First-principles data

CaInMnF6 [P312] by DFT (LDA) (remark: doubtful: it includes the strain energy of another functional's geometry) → formation energy -2.89 eV/atom
RuNiGaMg [Pmmm] by hybrid DFT (HSE06) → formation energy -0.38 eV/atom
HfZr4Ag [P4/mmm] by DFT (r2SCAN) → formation energy -0.01 eV/atom
BaSrMgMoO6 [F-43m] by DFT (r2SCAN) → formation energy -2.89 eV/atom
IrPt [P4/nmm] by PET-OMat-S (machine-learned potential) → formation energy 0.01 eV/atom
AgCuTlInS4 [I-4] by DFT (r2SCAN) → formation energy -0.46 eV/atom
CsRbLi4AsP [Pmm2] by r2SCAN+rVV10 → formation energy -0.68 eV/atom
Mg2SnSe4 [I-42m] by r2SCAN+SOC → formation energy -0.99 eV/atom
Na3LuBr6 [R3] by PBEsol+D3 → formation energy -1.98 eV/atom
HfTa2N [P4/nmm] by hybrid DFT (HSE06) (remark: doubtful: it includes the strain energy of another functional's geometry) → formation energy -0.87 eV/atom
ordered MnAs3.5P0.5 [P1] by hybrid DFT (HSE06) → formation energy 0.13 eV/atom
HgAlSI [P3m1] by PET-MAD-S 1.6+D3(BJ) (machine-learned potential) → formation energy -0.76 eV/atom
Au2C [P63/mmc] by hybrid DFT (HSE06) → formation energy 1.59 eV/atom
YInN2 [I41/amd] by r2SCAN+rVV10 (remark: doubtful: it includes the strain energy of another functional's geometry) → formation energy -1.06 eV/atom
RuZn2Ga [P63/mmc] by DFT (r2SCAN) → formation energy -0.12 eV/atom
HfCuGe [P-6m2] by optB88-vdW → formation energy -0.39 eV/atom
CsBeP [P-6m2] by hybrid DFT (HSE06) (remark: doubtful: it includes the strain energy of another functional's geometry) → formation energy -0.38 eV/atom
SbRhF6 [R-3] by SevenNet-0 (machine-learned potential) → formation energy -1.88 eV/atom
Ga2AlNP2 [P3m1] by TM → formation energy -0.33 eV/atom
LaAg2Al2 [I4/mmm] by hybrid DFT (HSE06) → formation energy -0.39 eV/atom
TiTaRu2 [Cmcm] by DFT (LDA) (remark: doubtful: it includes the strain energy of another functional's geometry) → formation energy -0.54 eV/atom
CaCdSi2N4 [I-4] by DFT-PBEsol → formation energy -1.01 eV/atom
Cu4AlGaS6 [Cm] by MACE-MPA-0 (machine-learned potential) → formation energy -0.55 eV/atom
InAl3N3As [P3m1] by PET-OMAD-S (machine-learned potential) → formation energy -0.60 eV/atom
KZrAsO5 [C2/c] by DFT (r2SCAN) → formation energy -2.46 eV/atom
SrLaPt2P2 [P-3m1] by PBEsol+SOC (remark: doubtful: it includes the strain energy of another functional's geometry) → formation energy -1.25 eV/atom
InAl2NP2 [Imm2] by DFT (LDA) → formation energy -0.61 eV/atom
TiZrCrRu [P4mm] by MACE-MPA-0 (machine-learned potential) → formation energy -0.26 eV/atom
La4TeSe3At4 [Cm] by rVV10 → formation energy -1.68 eV/atom
ZrSi2CGe2 [Imm2] by BEEF-vdW → formation energy 0.13 eV/atom
Rb2KIrBr6 [Fm-3m] by DFT-PBEsol → formation energy -1.26 eV/atom
Ra2Be4AsP3 [Amm2] by PET-MAD-S 1.6 (machine-learned potential) → formation energy -0.76 eV/atom